Computed values

With DLPNO-CCSD(T)/CBS//B3LYP-D4 plus ωB97M-V/SMD solvation, we obtain for the acidic hydrolysis of SiF$_3$-OH at the Si-O bond by H$_3$O⁺ in aqueous solution (with 3 extra explicit water molecules and 1 M etchant, via an associative route) (remark: this method missed its lab check; probably too high, as the hydronium must stay beside the bond) a maximum Gibbs energy rise from the reactants or any minimum to a later transition state at 25 °C of 82.4 kJ mol⁻¹ and a common logarithm of the transition-state theory (TST) rate per bond per second in 1 molar etchant at 25 °C of -1.6.
With PBE0-D3(BJ)/SMD//B3LYP-D4, we obtain for the hydrolytic cleavage by liquid water of the Si–O bond in SiF$_3$-OSi(NH$_2$)$_3$ (a molecular model of SiO_xN_y) (+3 explicit H2O, pure H2O, associative) (remark: this method missed its lab check; a lower path may exist) a maximum Gibbs energy rise from the reactants or any minimum to a later transition state at 25 °C of 53.6 kJ mol⁻¹ and a per-bond log10 TST rate (rate in s⁻¹) in water alone at T = 25 °C of 3.4.
Calculations on the aqueous cleavage of the Ge-Si bond of GeH2(SiH3)-SiH3 (a cluster model of SiGe) by acid hydrolysis with H3O⁺ (3 further explicit waters, etchant at 1 mol/L, direct path with no adduct) with ωB97M-V/C-PCM//B3LYP-D4 (remark: this method missed its lab check; ωB97M-V's barriers for Ge and SiGe are far above those from measured etch rates) yield a maximum Gibbs energy rise from the reactants or any minimum to a later transition state at 25 °C of 207.7 kJ mol⁻¹ and a common logarithm of the transition-state theory (TST) rate per bond per second in 1 molar etchant at 25 °C of -23.6.
Calculations on the aqueous cleavage of the Si-C bond of Si(OH)3-CH2SiH3 (a cluster model of SiC or SiCO) by water (3 further explicit waters, in pure water, associative path) with ωB97M-V/SMD//B3LYP-D4 (remark: this method missed its lab check) yield a maximum Gibbs energy rise from the reactants or any minimum to a later transition state at 25 °C of 183.2 kJ mol⁻¹ and a per-bond log10 TST rate (rate in s⁻¹) in water alone at T = 25 °C of -19.3.
With ωB97M-V/SMD//B3LYP-D4, we obtain for the Si-O bond-breaking step in wet etching of low-k SiCOH (modeled by the Si(CH$_3$)(OH)$_2$-OH cluster) by H$_3$PO$_4$ in water (3 additional explicit water molecules, 1 M etchant, associative pathway, not the lowest path found) (remark: this method missed its lab check) a maximum Gibbs energy rise from the reactants or any minimum to a later transition state at 25 °C of 83.0 kJ mol⁻¹.
With PBE0-D3(BJ)/SMD//B3LYP-D4, we obtain for the aqueous cleavage of the Si-Si bond of Si(SiH3)(CH3)(OH)-SiH3 (a cluster model of silicon with carbon) by water (neat H₂O, direct path not via an adduct, 3 added explicit H₂O) (remark: this method missed its lab check) a maximum Gibbs energy rise from the reactants or any minimum to a later transition state at 25 °C of 105.6 kJ mol⁻¹ and a per-bond log10 TST rate (rate in s⁻¹) in water alone at T = 25 °C of -5.7.
Calculations on the aqueous reaction Si(NH$_2$)(OH)$_2$-NH$_2$ + HF$_2$⁻ (Si–N scission, SiN_x cluster model) (with 3 extra explicit water molecules and 1 M etchant, via an associative route) with ωB97M-V/C-PCM//B3LYP-D4 (remark: this method missed its lab check; ωB97M-V's Si-N barriers are far below those from measured etch rates) yield a maximum Gibbs energy rise from the reactants or any minimum to a later transition state at 25 °C of 52.4 kJ mol⁻¹ and a common logarithm of the transition-state theory (TST) rate per bond per second in 1 molar etchant at 25 °C of 3.6.
Calculations on the aqueous cleavage of the Zr-N bond of ZrF3-NHZr(OH)3 (a cluster model of the oxidised surface of a nitride of Zr) by H2O2 (keeping its O-O bond) (3 further explicit waters, etchant at 1 mol/L, a path on which the metal first binds the new group) with PBE0-D3(BJ)/SMD//B3LYP-D4 (remark: this method missed its lab check; the metal has fewer neighbors than in many solids, so may react far more easily than its film; the metal may hold too few waters; ωB97M-V's barriers on metals are below measured ones; forms with a further bridge, which can be much lower, were left out) yield a maximum Gibbs energy rise from the reactants or any minimum to a later transition state at 25 °C of 45.6 kJ mol⁻¹ and a common logarithm of the transition-state theory (TST) rate per bond per second in 1 molar etchant at 25 °C of 4.8.
With ωB97M-V/C-PCM//B3LYP-D4, we obtain for the aqueous cleavage of the Ga-As bond of Ga(OH)2(H2O)-AsH2 (a cluster model of GaAs) by acid hydrolysis with H3O⁺ (6 further explicit waters, etchant at 1 mol/L, hydrolysis) (remark: this method missed its lab check; the metal has fewer neighbors than in many solids, so may react far more easily than its film; the metal may hold too few waters; ωB97M-V's barriers on metals are below measured ones) a maximum Gibbs energy rise from the reactants or any minimum to a later transition state at 25 °C of 100.3 kJ mol⁻¹ and a common logarithm of the transition-state theory (TST) rate per bond per second in 1 molar etchant at 25 °C of -4.8.
Calculations on the cleavage of the Ge–Si bond by aqueous OH⁻ in the GeH$_2$(OH)-SiH$_3$ cluster model of SiGe (with 3 extra explicit water molecules and 1 M etchant, via an associative route) with PBE0-D3(BJ)/SMD//B3LYP-D4 (remark: this method missed its lab check; ωB97M-V's barriers for Ge and SiGe are far above those from measured etch rates) yield a maximum Gibbs energy rise from the reactants or any minimum to a later transition state at 25 °C of 90.6 kJ mol⁻¹ and a common logarithm of the transition-state theory (TST) rate per bond per second in 1 molar etchant at 25 °C of -3.1.
With LC-ωPBE-D3(BJ)/SMD//B3LYP-D4, we obtain for Si–N bond cleavage by F⁻ in the silicon nitride cluster model Si(NHSiH$_3$)$_2$(NH$_2$)-NH$_2$ in aqueous solution (with 3 extra explicit water molecules and 1 M etchant, via an associative route) (remark: this method missed its lab check; ωB97M-V's Si-N barriers are far below those from measured etch rates) a maximum Gibbs energy rise from the reactants or any minimum to a later transition state at 25 °C of 69.4 kJ mol⁻¹ and a common logarithm of the transition-state theory (TST) rate per bond per second in 1 molar etchant at 25 °C of 0.6.
With LC-ωPBE-D3(BJ)/SMD//B3LYP-D4, we obtain for HF-mediated Si–N bond cleavage in the Si(NH$_2$)$_2$(OH)-NHSiH$_3$ cluster model of SiN_x in water (with 3 extra explicit water molecules and 1 M etchant, via an associative route) (remark: this method missed its lab check; probably overstates the barrier, as another protonated group would leave first; ωB97M-V's Si-N barriers are far below those from measured etch rates) a maximum Gibbs energy rise from the reactants or any minimum to a later transition state at 25 °C of 52.9 kJ mol⁻¹ and a common logarithm of the transition-state theory (TST) rate per bond per second in 1 molar etchant at 25 °C of 3.5.